Computed values

[AM05] Li2In (space group I4/mmm), on the lattice of Mg2In: density of states within about 0.2 eV of the Fermi energy = 0.354 states/eV per atom
[DFT (r2SCAN)] Zn2HgSe2Te (space group Cm, No. 8), +2.25% shear strain between [100] and [010]: strain energy = 0.844 meV per atom, τ = 0.480 GPa